Calculated properties

Calculations on HfTi₃ (P6₃/mmc, #194) with r2SCAN yield a number of electrons in occupied 5d states per Hf atom of 3.3, an occupied Hf 5d band center relative to the Fermi level of -1.72 eV, a number of electrons in occupied 3d states per Ti atom of 2.9 and an occupied Ti 3d band center relative to the Fermi level of -1.41 eV. Calculations on ScRu₅Ga₄ (P4/mmm, #123) with r2SCAN yield a number of electrons in occupied 4p states per Ga atom of 2.0 and an occupied Ga 4p band center relative to the Fermi level of -3.80 eV. With r2SCAN, we obtain for Ag₃Rh(PO₄)₂ (C2/m, #12) a number of electrons in occupied 4d states per Ag atom of 9.9, an occupied Ag 4d band center relative to the valence band maximum of -2.26 eV, a number of electrons in occupied 4d states per Rh atom of 7.3, an occupied Rh 4d band center relative to the valence band maximum of -2.26 eV, a number of electrons in occupied 3p states per P atom of 1.1 and an occupied P 3p band center relative to the valence band maximum of -6.78 eV. With r2SCAN, we obtain for Cu₁₂Zn₅Ga₂ (C2/m, #12) a number of electrons in occupied 4p states per Ga atom of 3.0 and an occupied Ga 4p band center relative to the Fermi level of -3.82 eV. With r2SCAN, we obtain for PaOsSn (P-62m, #189) a number of electrons in occupied 5s states per Sn atom of 1.2, an occupied Sn 5s band center relative to the Fermi level of -8.33 eV, a number of electrons in occupied 5p states per Sn atom of 2.5 and an occupied Sn 5p band center relative to the Fermi level of -3.57 eV. Calculations on TiIr₆Al₅ (Immm, #71) with r2SCAN yield a number of electrons in occupied 3d states per Ti atom of 2.8, an occupied Ti 3d band center relative to the Fermi level of -3.76 eV, a number of electrons in occupied 5d states per Ir atom of 8.1, an occupied Ir 5d band center relative to the Fermi level of -3.92 eV, a number of electrons in occupied 3p states per Al atom of 2.2 and an occupied Al 3p band center relative to the Fermi level of -5.33 eV. With r2SCAN, we obtain for Zr₃TaRu₄ (R-3m, #166) a number of electrons in occupied 4d states per Zr atom of 2.9, an occupied Zr 4d band center relative to the Fermi level of -3.30 eV, a number of electrons in occupied 5d states per Ta atom of 3.7, an occupied Ta 5d band center relative to the Fermi level of -3.47 eV, a number of electrons in occupied 4d states per Ru atom of 7.4 and an occupied Ru 4d band center relative to the Fermi level of -3.22 eV. Calculations on Sm₂Ni₂In (Cmmm, #65) with r2SCAN yield a number of electrons in occupied 5p states per In atom of 2.2 and an occupied In 5p band center relative to the Fermi level of -1.88 eV. With r2SCAN, we obtain for La₂Pd₄SbAs₃ (P-4m2, #115) a number of electrons in occupied 4p states per As atom of 3.6 and an occupied As 4p band center relative to the Fermi level of -3.76 eV. With r2SCAN, we obtain for NaBiSiS₄ (P2₁/c, #14) a number of electrons in occupied 6s states per Bi atom of 2.0, an occupied Bi 6s band center relative to the valence band maximum of -9.60 eV, a number of electrons in occupied 6p states per Bi atom of 2.1, a number of electrons in occupied 3p states per Si atom of 2.2, a number of electrons in occupied 3p states per S atom of 4.7 and an occupied S 3p band center relative to the valence band maximum of -1.94 eV. With r2SCAN, we obtain for Zr₅SnGe₂ (I4/mcm, #140) a number of electrons in occupied 4d states per Zr atom of 3.1, an occupied Zr 4d band center relative to the Fermi level of -1.55 eV, a number of electrons in occupied 5s states per Sn atom of 1.3, an occupied Sn 5s band center relative to the Fermi level of -7.88 eV, a number of electrons in occupied 5p states per Sn atom of 3.1 and an occupied Sn 5p band center relative to the Fermi level of -2.51 eV. Calculations on La₄PtGa₃ (Pmm2, #25) with r2SCAN yield a number of electrons in occupied 4s states per Ga atom of 1.1, an occupied Ga 4s band center relative to the Fermi level of -6.00 eV, a number of electrons in occupied 4p states per Ga atom of 2.2 and an occupied Ga 4p band center relative to the Fermi level of -1.58 eV. With r2SCAN+U, we obtain for NaLiPu₂Br₈ (P2/m, #10) a number of electrons in occupied 6d states per Pu atom of 1.8, a number of electrons in occupied 5f states per Pu atom of 5.3, an occupied Pu 5f band center relative to the valence band maximum of -0.60 eV, a number of electrons in occupied 4p states per Br atom of 5.4 and an occupied Br 4p band center relative to the valence band maximum of -1.95 eV. With r2SCAN, we obtain for KScTe₂O₈ (C2/c, #15) a number of electrons in occupied 3p states per K atom of 6.0, an occupied K 3p band center relative to the valence band maximum of -10.44 eV, a number of electrons in occupied 3d states per Sc atom of 1.1, an occupied Sc 3d band center relative to the valence band maximum of -2.61 eV, a number of electrons in occupied 5s states per Te atom of 0.7 and an occupied Te 5s band center relative to the valence band maximum of -9.55 eV. With r2SCAN+U+rVV10, we obtain for Cr₂MoO₈ (Cm, #8) a number of electrons in occupied 3d states per Cr atom of 3.9, an occupied Cr 3d band center relative to the valence band maximum of -4.25 eV, a number of electrons in occupied 4d states per Mo atom of 3.3, an occupied Mo 4d band center relative to the valence band maximum of -4.79 eV, a number of electrons in occupied 2p states per O atom of 4.7 and an occupied O 2p band center relative to the valence band maximum of -3.42 eV. With r2SCAN, we obtain for LaRhAl₄Si₂ (P4/mmm, #123) a number of electrons in occupied 3p states per Al atom of 2.0, an occupied Al 3p band center relative to the Fermi level of -3.99 eV, a number of electrons in occupied 3p states per Si atom of 2.9 and an occupied Si 3p band center relative to the Fermi level of -3.86 eV. Calculations on YNi₃Al₂ (P6/mmm, #191) with r2SCAN yield a number of electrons in occupied 4d states per Y atom of 2.2, an occupied Y 4d band center relative to the Fermi level of -2.54 eV, a number of electrons in occupied 3d states per Ni atom of 8.9, an occupied Ni 3d band center relative to the Fermi level of -2.17 eV, a number of electrons in occupied 3p states per Al atom of 2.4 and an occupied Al 3p band center relative to the Fermi level of -3.51 eV. Calculations on LaNiIrSn₂ (P4/nmm, #129) with r2SCAN yield a number of electrons in occupied 5d states per Ir atom of 8.1, an occupied Ir 5d band center relative to the Fermi level of -2.69 eV, a number of electrons in occupied 5s states per Sn atom of 1.3, an occupied Sn 5s band center relative to the Fermi level of -7.93 eV, a number of electrons in occupied 5p states per Sn atom of 2.8 and an occupied Sn 5p band center relative to the Fermi level of -3.23 eV. Calculations on Ti2NbO6 (P-31m) with r2SCAN+U yield a number of electrons in occupied 3d states per Ti atom of 2.0, an occupied Ti 3d band center relative to the valence band maximum of -4.60 eV, a number of electrons in occupied 4d states per Nb atom of 2.4, an occupied Nb 4d band center relative to the valence band maximum of -6.15 eV, a number of electrons in occupied 2p states per O atom of 4.9 and an occupied O 2p band center relative to the valence band maximum of -4.82 eV. With r2SCAN+rVV10, we obtain for C₁₄H₁₆N₄O₄Sn (P-1, #2) a number of electrons in occupied 2p states per N atom of 2.6, an occupied N 2p band center relative to the valence band maximum of -5.78 eV, a number of electrons in occupied 1s states per H atom of 0.7, an occupied H 1s band center relative to the valence band maximum of -5.34 eV, a number of electrons in occupied 5s states per Sn atom of 1.0 and an occupied Sn 5s band center relative to the valence band maximum of -6.56 eV. With r2SCAN+U, we obtain for BaLa₃Mn₄O₁₂ (Im-3m, #229) a number of electrons in occupied 5p states per Ba atom of 5.9, an occupied Ba 5p band center relative to the Fermi level of -12.05 eV, a number of electrons in occupied 5d states per La atom of 1.1, an occupied La 5d band center relative to the Fermi level of -4.28 eV, a number of electrons in occupied 4f states per La atom of 0.2 and an occupied La 4f band center relative to the Fermi level of -3.31 eV. With r2SCAN, we obtain for Co₃Ir (Pm-3m, #221) a number of electrons in occupied 3d states per Co atom of 7.6, an occupied Co 3d band center relative to the Fermi level of -2.98 eV, a number of electrons in occupied 5d states per Ir atom of 8.2 and an occupied Ir 5d band center relative to the Fermi level of -3.43 eV. With r2SCAN, we obtain for La₄Au (I4/mmm, #139) a number of electrons in occupied 5d states per La atom of 2.2, an occupied La 5d band center relative to the Fermi level of -1.05 eV, a number of electrons in occupied 4f states per La atom of 0.1, an occupied La 4f band center relative to the Fermi level of -0.88 eV, a number of electrons in occupied 5d states per Au atom of 9.5 and an occupied Au 5d band center relative to the Fermi level of -4.81 eV. Calculations on CeRu₄B₄ (I4₁/acd, #142) with r2SCAN yield a number of electrons in occupied 2p states per B atom of 2.3 and an occupied B 2p band center relative to the Fermi level of -4.17 eV. With r2SCAN, we obtain for Li2BiIrO6 (R3) a number of electrons in occupied 2p states per O atom of 4.9 and an occupied O 2p band center relative to the valence band maximum of -3.49 eV. Calculations on NaY(CO₃)F₂ (Pnma, #62) with r2SCAN yield a number of electrons in occupied 2p states per F atom of 5.6 and an occupied F 2p band center relative to the valence band maximum of -3.15 eV. Calculations on BiIn₂TaO₈ (Cmmm, #65) with r2SCAN yield a number of electrons in occupied 6s states per Bi atom of 1.0, an occupied Bi 6s band center relative to the valence band maximum of -9.01 eV, a number of electrons in occupied 6p states per Bi atom of 1.1, an occupied Bi 6p band center relative to the valence band maximum of -4.29 eV, a number of electrons in occupied 5s states per In atom of 0.5 and an occupied In 5s band center relative to the valence band maximum of -4.99 eV. Calculations on La₉AlSn₂ (P4/mmm, #123) with r2SCAN yield a number of electrons in occupied 5d states per La atom of 2.3, an occupied La 5d band center relative to the Fermi level of -1.18 eV, a number of electrons in occupied 4f states per La atom of 0.1, an occupied La 4f band center relative to the Fermi level of -0.85 eV, a number of electrons in occupied 3p states per Al atom of 2.1 and an occupied Al 3p band center relative to the Fermi level of -1.12 eV. With r2SCAN+rVV10, we obtain for C17H14ClN3O4S (P-1) a number of electrons in occupied 2p states per C atom of 2.7, an occupied C 2p band center relative to the valence band maximum of -4.95 eV, a number of electrons in occupied 1s states per H atom of 0.7, an occupied H 1s band center relative to the valence band maximum of -5.49 eV, a number of electrons in occupied 2p states per O atom of 4.5 and an occupied O 2p band center relative to the valence band maximum of -3.72 eV. Calculations on NiSeO4 (C2/c) with r2SCAN+U yield a number of electrons in occupied 3d states per Ni atom of 8.2, an occupied Ni 3d band center relative to the valence band maximum of -2.92 eV, a number of electrons in occupied 4p states per Se atom of 1.4, an occupied Se 4p band center relative to the valence band maximum of -5.83 eV, a number of electrons in occupied 2p states per O atom of 4.9 and an occupied O 2p band center relative to the valence band maximum of -2.80 eV. Calculations on GeOSe (Cc, #9) with r2SCAN yield a number of electrons in occupied 4p states per Se atom of 4.3 and an occupied Se 4p band center relative to the valence band maximum of -2.11 eV. With r2SCAN, we obtain for Ba2MgPtO6 (Fm-3m) a number of electrons in occupied 5p states per Ba atom of 5.9, an occupied Ba 5p band center relative to the Fermi level of -10.66 eV, a number of electrons in occupied 5d states per Pt atom of 7.1, an occupied Pt 5d band center relative to the Fermi level of -5.31 eV, a number of electrons in occupied 2p states per O atom of 5.1 and an occupied O 2p band center relative to the Fermi level of -2.50 eV.